First-principles data

Task: estimate the rev-vdW-DF2 result for an ordered monolayer of the phosphonic acid C6H6F9O3P (R-PO(OH)2 → RPO3H* + ½ H2, R = 1H,1H,2H,2H-perfluorohexyl) on clean cobalt (0001) surface (2.72 molecules/nm², 1 per cell) (remark: not checked against measurements; uncertain by about 0.2 μB).
Answer: change in the ferromagnetic slab's spin magnetic moment on monolayer formation 0.0 μB per molecule

Q: What does r²SCAN+rVV10//rev-vdW-DF2 give for the ALD surface step Mo(CH2CHCHCH2)3* + O* → Mo(CH2CHCHCH2)2(CH2CHCCH2)* + OH* on Mo(110) with 9.1 nm⁻² of preadsorbed O (in-plane cell area 1.75 nm²) (remark: the same calculation in rev-vdW-DF2 missed its lab check on clean surfaces' barriers)?
A: The activation barrier with respect to the separately adsorbed reactants is 1.61 eV.

Task: estimate the DD-PBE0 on HSE06 geometries result for the fluorine-silicon pair (FC–SiC) in 4H-CSi (4H polytype, charge 0, spin 1/2, on the quasi-cubic site of C and the quasi-cubic site of C, about C1 symmetry, nucleus: Si with 4 Si at 2.17 to 2.21 Å, part of the defect, 3.51 Å from the atom with the most spin).
Answer: spin-up minus spin-down electron count in the atom's Voronoi cell 0.015 electrons

Q: What does G0W0@ωB97X-D3(BJ)//ωB97X-D3(BJ) give for gaseous NiH(acac) (name: (acetylacetonato)hydridonickel) (remark: not checked against measurements)?
A: The binding energy of occupied level 19, counted from the highest, with levels of like energy grouped is 13.4 eV, the binding energy of occupied level 20, counted from the highest, with levels of like energy grouped is 14.0 eV, the binding energy of occupied level 21, counted from the highest, with levels of like energy grouped is 14.0 eV, the binding energy of occupied level 22, counted from the highest, with levels of like energy grouped is 14.3 eV, the binding energy of occupied level 23, counted from the highest, with levels of like energy grouped is 14.4 eV and the binding energy of occupied level 24, counted from the highest, with levels of like energy grouped is 14.5 eV.

Task: estimate the rev-vdW-DF2 result for an ordered monolayer of the carboxylic acid C8H8O2 (R-COOH → RCOO* + H*, R = benzyl, H* on a surface anion) on clean rutile TiO2(110) slab (remark: not checked against measurements; sensitive to the slab's thickness; a small difference, which magnifies errors; at one density or more, not every molecule is bonded to the surface; at one density or more, protons moved, so the layer isn't quite the equation's product).
Answer: grafting energy per additional molecule between grafting densities of 3.49 and 5.23 nm⁻² (negative = favourable) -0.6 eV

Q: What does r²SCAN+rVV10 give for the reaction ZrCl4 → ZrCl3* + Cl* (dissociative adsorption) on clean, OH-free siloxane surface of α-quartz SiO2(0001) (in-plane supercell area of 1.44 nm²) (remark: not checked against measurements; another bond may react more easily; may be largely strain)?
A: The energy change on forming the product from the separated reactants is 3.47 eV.

Task: estimate the PBEsol on r²SCAN geometries result for the antiphase domain boundary on (112) in cubic SZn in No. 216 (with a lateral rigid-body shift off the ideal structure, averaged over both inequivalent boundaries) (remark: not checked against measurements; the two boundaries charge each other, so it depends on their spacing).
Answer: planar fault energy 2395 mJ/m²

Task: estimate the CCSD(T)//ωB97X-D3(BJ) result for the gas-phase dissociative ionization e⁻ + Ni(MeCp)H → NiH + MeCp⁺ + 2 e⁻ (remark: not checked against measurements; a ground state's spin is unsure).
Answer: 0 K thermochemical threshold energy 11.20 eV

Q: What does DFT (PBEsol) give for a single O adatom on 1L-MoTe2 (remark: not checked against measurements)?
A: The Ead, free-atom reference (negative for exothermic adsorption) is -3.342 eV.

Q: What does HSE06 hybrid DFT give for amorphous indium gallium tin oxide (In:Ga:Sn = 1:1:1 in atomic ratio) with interstitial hydrogen (site-averaged value) (remark: a learned potential made the glass; not checked against measurements; some of its traps are shallow in r2SCAN, and may ionise in a larger cell)?
A: The energy of a hydroxyl group with two neighbouring trapped electrons, referenced to the hydride (net charge -1) is -1.07 eV.

Task: estimate the r²SCAN+rVV10 result for Sc,W-codoped polar orthorhombic Hf0.5Zr0.5O2 (Pca2₁) with 6.25% Sc and 3.12% W on the cation sites (stress-free, one SQS (Zr15Hf14Sc2WO64), homogeneous switching, polar layers become spacers and spacers become polar) (remark: not checked against measurements; another path to the same state is lower).
Answer: energy barrier for polarization reversal 86.5 meV per formula unit

Task: estimate the r2SCAN meta-GGA result for H_i near a-Al2O3 on β-Ga2O3(-201) (0.2 Å into the β-Ga2O3 from interface 1, bonded to 1 O at charge +1, bonded to 3 Al at charge -1) (remark: one site in one model; one charge is only metastable; the same calculation in HSE06 missed its lab check).
Answer: E(+1/0) − EV(β-Ga2O3) 4.87 eV and E(+1/-1) − EV(β-Ga2O3) 3.43 eV

Task: estimate the ωB97M-V/SMD//B3LYP-D4 result for aqueous-phase Si–H bond scission in SiH3-H by water (aided by NH3) (extra explicit waters: 3, etchant: 1 M, mechanism: associative) (remark: this method missed its lab check; no saddle was found, so a constrained structure stands in for it).
Answer: free energy of the second transition state (Si–H bond breaking) relative to the isolated reactants at 25 °C 94.3 kJ/mol

Task: estimate the r²SCAN + T-matrix and Boltzmann transport result for an iron atom occupying a boron lattice site (FeB) in zinc-blende BN (charge state -2, 3 unpaired electrons, free-carrier scattering neglected, defect concentration 1 × 10²⁰ cm⁻³) (remark: this method missed its lab check on dopants that give free carriers; the defect's scattering is probably a little low; leaves out scattering by the defect's spin or reorientation).
Answer: κL (300 K, defect IFC perturbation only) 403 W/(m K)

Q: What does PBEsol ΔSCF on r²SCAN+rVV10 geometries give for a C atom (bonded to 3 H and C; one of 3 alike) of intact adsorbed tBuNH2 on bare Ir(111) surface (surface coverage 0.98 nm⁻²) (remark: not checked against measurements)?
A: The core-level C 1s binding-energy shift (relative to C bonded to 3 H and C in gaseous tBuNH2, after adding the adsorbate-free surface's work function) is -0.46 eV.

Q: What does r²SCAN+rVV10 give for the etch step (*Si)(*SiH)2Si• + CF4(g) → (*Si)(*SiH)2SiF + CF3(g) (the dangling bond taking F from CF4) on (110)-oriented silicon in which every top surface atom carries one H atom (simulation cell of 1.25 nm²) (remark: its k-points omit Γ, so the gap may be too wide)?
A: The position of the slab's lowest empty electronic level after the step and loss of any gaseous product (vacuum level set to zero) is -3.37 eV.

Q: What does PBEsol on rescaled r²SCAN geometries give for Cl trapped at a vacancy of O in IrO2 in P42/mnm (Cl next to 3 Ir and 5 O, including the vacancy's formation, Cl taken from Cl2 gas, removed O referred to the pure element) (remark: not checked against measurements)?
A: The energy of solution ΔE_sol (ZPE not included) is 3.11 eV and the solution energy including r2SCAN zero-point energy is 3.16 eV.

Q: What does ωB97M-V/SMD//B3LYP-D4 give for the transition state in the aqueous cleavage of the Ge-H bond of Ge(GeH3)3-H (a cluster model of germanium) by NH2O⁻ (3 further explicit waters, etchant at 1 mol/L, direct path with no adduct; at this point: Ge-O forms, Ge-H breaks and H transfer)?
A: The bond order (Wiberg) of the Ge–H linkage to the departing fragment is 0.16, the IAO charge on the central Ge atom is 0.37 e, the charge of the departing H atom in the intrinsic atomic orbital basis is -0.28 e and the forming-bond Ge–O Wiberg index is 0.55.

Q: What does r2SCAN meta-GGA give for a Zn atom (bonded to 4 O; to 5 O without the defect; 2.48 Å from the defect) at interstitial H (charge +1; as a hydroxyl; nearest metals Zn at 2.5 Å, Ga at 2.5 Å, Zn at 2.5 Å, Zn at 2.6 Å and Ga at 2.8 Å) in amorphous gallium-zinc oxide (1:1 Ga:Zn) (remark: such values missed their lab check; a learned potential made the glass; includes a lasting rearrangement of the glass)?
A: The C_Q (e²qQ/h) of ⁶⁷Zn is -18.1 MHz and the asymmetry parameter η of the electric field gradient tensor is 0.18.

Q: What does RPBE//r²SCAN+rVV10 give for the reaction H2(g) + Cl* → H* + HCl(g) (exchange with a surface group; the molecule's H atom bonds to the surface group's Cl atom, and the rest of the molecule stays on the surface) at a surface Al atom on otherwise bare AlSb(110) (co-adsorbed H on an adjacent Sb, slab supercell with 1.61 nm² surface area per side) (remark: not checked against measurements)?
A: The reaction energy from separated reactants to separated products is 1.31 eV.

Q: What does DFT-LDA give for a parallel bilayer of MoSi2N4 in AbBcBbA BcCaCcB stacking (at -4% biaxial strain, sites lettered from the bottom, anions in capitals) (remark: not checked against measurements)?
A: The valence band edge Ev relative to the vacuum above the top surface is -6.075 eV and the conduction band minimum relative to the top vacuum level is -3.449 eV.

Task: estimate the r²SCAN+rVV10 result for the etch step *Al + *OH + HF(g) + H2O(g) → *Al-F + H2O(g) + H2O(g) (HF turning OH into H2O, with H2O as the proton's relay) on α-Al2O3(0001) hydroxylated to a bridging OH coverage of 15.3 nm⁻² (surface area of 1.37 nm² per cell).
Answer: interatomic Al-F distance in the activated complex (bond made by the reaction) 1.99 Å, O-H distance at the transition state (a bond that the reaction forms, shorter of two) 1.01 Å, O-H distance at the transition state (a bond that the reaction forms, longer of two) 1.04 Å, F-H separation at the saddle point (bond broken in the reaction) 1.40 Å, O-H separation at the saddle point (bond broken in the reaction) 1.58 Å and O-Al distance at the transition state, a bond that the reaction breaks, shorter of two 1.91 Å

Task: estimate the rev-vdW-DF2 result for the reaction Hf(MeCp)(CH3)* → Hf(CH3)* + (MeCp)* on Hf/N-terminated HfN(100) (remark: DFT didn't follow the whole path).
Answer: Hf-C bond length in the transition state (breaking bond) 3.83 Å, imaginary frequency of the transition state (magnitude, rigid slab) 70 cm-1, q_ads(TS), net Bader charge -0.71 e and zero-point energy correction to the forward activation energy -0.06 eV

Task: estimate the r²SCAN+rVV10 on rescaled rev-vdW-DF2 geometries result for the RuAl(110) slab with one Ta atom substituted at the Al site 2.1 Å below its Al/Ru-terminated surface (remark: the same calculation in rev-vdW-DF2 missed its lab check on pure metals; the slab may have a lower magnetic state).
Answer: substitutional formation energy E_form (Ta supplied by solid tantalum, Al removed to solid aluminum) -0.57 eV and energy of the impurity at this site relative to the same kind of site 4.2 Å deep (negative means more stable here) -0.05 eV